KLi2As (#166) was studied in r2SCAN+rVV10, where its theoretical energy band gap equals 0.88 eV.
Within r2SCAN meta-GGA, La2Au (#62) is found to have a net magnetization of 0.00 μB per atom.
NiGa2Se4 (#164) was studied in r2SCAN+rVV10, where its theoretical direct band gap equals 1.07 eV.
Within r2SCAN0, SrF2 (strontium fluoride) (#189) is found to have a theoretical direct band gap of 10.37 eV, a crystallographic density D_x of 4.84 g/cm³ and an E_compound − E_competing phases of 37 meV atom⁻¹. Experiment gives SrF2 (fluorite, Fm-3m) a density of 4.277 g/cm³ (298 K, X-ray).
Lu3S4 (#221) was studied in DFT (PBE), where its net magnetization equals 0.00 μB per atom.
Within HSE06 hybrid DFT, PbBi2Se4 (#166) is found to have a theoretical direct band gap of 0.90 eV. In experiments on it, the band gap is 0.32 eV.
Within r2SCAN+rVV10, Ca3Al2As4 (#15) is found to have a crystallographic density D_x of 3.66 g/cm³, an E_compound − E_competing phases of 5 meV atom⁻¹ and an E_coh per atom of 4.08 eV/atom. As measured, Ca3Al2As4 (C2/c) has a density of 3.71 g/cm³ (X-ray density, X-ray diffraction).
Within r2SCAN meta-GGA, MnTi4N5 (#139) is found to have an atomic volume of 9.5 A^3/atom.
Within r2SCAN meta-GGA, EuRh2P2 (#139) is found to have a net magnetization of 0.00 μB per atom.
Hg3(HF2)F (#12) was studied in HSE06 hybrid DFT, where its theoretical direct band gap equals 2.55 eV.
KNaCd2Bi2 (Amm2) was studied in HSE06 hybrid DFT, where its electronic band gap at the HSE06 level equals 0.00 eV.
orthorhombic silicon diselenide was studied in r2SCAN+rVV10, where its crystallographic density D_x equals 3.68 g/cm³, its E_compound − E_competing phases equals 15 meV atom⁻¹ and its E_coh per atom equals 3.90 eV/atom. Experiment gives it a density of 3.65 g/cm³. Experiment gives SiSe2 (phase not stated) a cohesive energy of 3.61 eV per atom (heats of formation).
NaOs2P2 (#139) was studied in r2SCAN+rVV10, where its atomic volume equals 15.4 A^3/atom.
K2Li3InTe4 (#26) was studied in HSEsol, where its net magnetization equals 0.00 μB per atom.
Mg2Al2Se3S2 (#164) was studied in r2SCAN+rVV10, where its crystallographic density D_x equals 3.39 g/cm³, its E_compound − E_competing phases equals 1 meV atom⁻¹ and its E_coh per atom equals 4.14 eV/atom.
Within r2SCAN meta-GGA, Lu2HfO5 (Cmcm) is found to have a G of 59 GPa and an elastic modulus (E) of 158 GPa.
Cu2CoO3 (#12) was studied in r2SCAN+U, where its ΔE_f equals -0.88 eV/atom.
TlBrF2 (#12) was studied in optB86b-vdW, where its net magnetization equals 0.00 μB per atom.
BaHgPb (#194) was studied in r2SCAN+rVV10, where its crystallographic density D_x equals 8.75 g/cm³, its E_compound − E_competing phases equals 19 meV atom⁻¹, its E_coh per atom equals 2.66 eV/atom and its density of states at the Fermi level equals 0.09 per eV per atom.
YMgFe2S4 (#46) was studied in r2SCAN meta-GGA, where its atomic volume equals 17.8 A^3/atom.
Within r2SCAN meta-GGA, NaCuMn2F8 (#3) is found to have a ΔE_f of -2.65 eV/atom.
WTcCl7 (#12) was studied in r2SCAN+U+rVV10, where its highest magnetic moment on any atom equals 1.88 μB and its saturation magnetic polarisation J_s equals 0.00 T.
CsYbBr3 (#221) was studied in HSE06 hybrid DFT, where its theoretical direct band gap equals 2.96 eV.
Pb5S4I2 (#166) was studied in rev-vdW-DF2, where its ΔE_f equals -0.60 eV/atom.